Ir4ZnAlB4 (space group C2/m, monoclinic), neutral boron vacancy (site 1 of 2), supercell of 30 atoms by r2SCAN meta-GGA (remark: doubtful: the average over energy may be far from the value at the Fermi level itself, and can even change the other way) => DOS near E_F (about ±0.4 eV) 0.187 states/eV per atom
ZrSnS4 (space group P2/m), sheet, 2 layers by B3LYP => ionization potential 7.4 eV
Sc2Ge2S5 (space group P-3m1, trigonal) by DFT-LDA => volume 19 Å³ per atom
bismuth oxytelluride (space group I4/mmm, tetragonal), (1 0 1)-oriented surface, 7.6 Å thick by DFT (PBE) => conduction band minimum below the vacuum level 3.1 eV
delta′-dititanium nitride, (0 0 1)-oriented surface, 11.1 Å thick by DFT (PBE) => DOS near E_F (about ±0.2 eV) 0.623 states/eV per atom
PtAg3Cu4 (space group R3m), (11-20) surface, 5.4 Å film by DFT (PBEsol) => vacuum work function 4.5 eV
Zr2WTiSe8 (space group C2/m) by DFT-LDA => DOS near E_F (about ±0.4 eV) 0.460 states/eV per atom
FeCoNi2B2 (space group Fmm2, orthorhombic), (1 1 0)-oriented surface, 3.6 Å thick by DFT (PBE) => net magnetization 0.7 μ_B/atom